Li2FeF4 in P-1 was studied in DFT-r2SCAN, where its volume equals 10 Å³ per atom.

Within DFT-r2SCAN, Al5 Ga4 Lu3 in No. 123 is found to have an energy of formation of -0.5 eV per atom.

Br1 F1 Hg4 O2 in No. 5 was studied in r²SCAN+D4, where its energy of formation equals -0.6 eV per atom.

beta-MgSO4 was studied in DD-r²SCANH, where its theoretical band gap equals 10.6 eV.

Ge1 Mn1 Ta1 in No. 189 was studied in DFT-r2SCAN, where its density equals 11.40 g/cm³, its energy above competing phases equals -35 meV/atom, its cohesive energy equals 5.36 eV/atom and its states at Fermi level equals 0.40 per eV per atom.

Within DFT-r2SCAN, Ni3 Re1 Si1 V1 in No. 160 is found to have a bulk modulus of 271 GPa.

Within DFT-r2SCAN, Be2 Fe1 H6 in No. 162 is found to have a net moment of 0.0 μB per atom.

Within DFT-r2SCAN, Si1 Ti1 Zr1 in No. 129 is found to have an energy of formation of -0.8 eV per atom.